Calculated properties

tetragonal CaMg6Y (P4/mmm, No. 123) / DFT (LDA) / atomic volume: 25 Å³/atom
Na6S2Se (I4/mmm) / DFT-PBEsol (remark: without LO-TO splitting) / highest phonon wavenumber at q = 0 (without LO–TO splitting): 257 1/cm